DFT results

r2SCAN run on Sc4CP2 (Pbam) finished: volume = 17.9 Å³/atom
r2SCAN run on CaPbTe2 (P4/mmm) finished: volume = 33.8 Å³/atom
r²SCAN+rVV10 run on GeSb2O5 (Pnma) finished: computed bandgap = 1.97 eV
r2SCAN run on Ag2HgSnTe4 (I-4), (213) slab finished: specific surface energy = 0.31 J m-2
r²SCAN+rVV10 run on Hg2Zn2TeSe3 (C2), (100) surface finished: specific surface energy = 0.41 J m-2
r²SCAN+U run on Co2P5O15 (P2/c) finished: density ρ = 3.20 g/cm³, energy above the convex hull of competing phases = 29 meV per atom, density of states at the Fermi level = 0.22 per eV per atom
HSE06 run on ErSeI (Pmmn) (remark: 4f levels left out) finished: computed bandgap = 2.99 eV
r²SCAN+rVV10 run on Zr4TaC4 (I4/m) (remark: the magnetic order is undecided) finished: max. atomic moment = 0.11 μ_B, μ_0M_s = 0.03 T, unsigned degree of spin polarisation at E_F = 4 %
r2SCAN run on La11Ru4Cd9 (Cmmm), (120) slab finished: specific surface energy = 0.82 J m-2
HSE06 run on LuZnGaO4 (R3m) finished: lattice contribution to the thermal conductivity at 300 K, maximum over all directions (Boltzmann transport, HSE06) = 11.68 W/m-K
r2SCAN run on Os2Ge3 (Pbcn) finished: modulus of elasticity in shear = 112 GPa, tensile modulus = 286 GPa
r2SCAN run on Ca2VO3 (P-3m1) finished: max. atomic moment = 2.15 μ_B, μ_0M_s = 0.00 T, lowest energy among non-FM spin configurations, referenced to FM = -135 meV per magnetic atom
r²SCANh run on ZnAlPS (R3m) finished: volume = 20.0 Å³/atom
r²SCAN, for the best-conducting or the mean polarisation run on hexagonal dicobalt germanide (remark: above a zero of ε1 at 0.63 eV that is too damped to count) finished: first plasmon energy E_p (best-conducting or mean polarisation) = 21.63 eV
r²SCAN+rVV10 run on potassium manganese trichloride (Pnma), (110) slab finished: specific surface energy = 0.34 J m-2
r²SCAN+rVV10 run on KBa2O (Cmme), (001) slab finished: workfunction = 2.54 eV
r2SCAN run on Ni15RhGe4 (P4/mmm) finished: volume = 11.2 Å³/atom
r2SCAN run on YTaC2 (R-3m) finished: bulk modulus B_0 = 221 GPa
r2SCAN run on Sc4TiN5 (C2/m) finished: net magnetization = 0.00 μB/atom
HSE06 run on silicon monoselenide (C2/m) finished: minimum vertical separation between the two lowest conduction bands near the CBM (HSE06, up to 5 eV) = 1.27 eV
Boltzmann equation in r²SCAN+rVV10 run on Ga4GeBi2Te (I-42m) (remark: without scattering by electrons; metallic, and in good metals electrons carry most of the heat; the lattice part leaves out scattering by electrons, so may be too high) finished: κ_L anisotropy (max/min) at 300 K from the r²SCAN phonon BTE = 1.18, lowest directional κ_L at 300 K (r2SCAN, phonon BTE) = 6.93 W/m-K, directionally averaged lattice thermal conductivity κ_L at 300 K from the r2SCAN phonon BTE = 7.78 W/m-K
r2SCAN run on L10-ordered MnGa finished: v_F (rms) = 4.72 10⁵ m/s, Drude plasma frequency for E ∥ a = 3.12 eV, ħω_p,b = 3.12 eV, ω_p (E ∥ c) = 4.57 eV
r²SCAN, Reuss's bound at 300 K run on Nd3S4 (I4/mmm) finished: r2SCAN-calculated K_Reuss at 300 K = 69.4 GPa
r2SCAN run on Ag2SiSe3 (P2_1/c), (10-1) slab finished: specific surface energy = 0.25 J m-2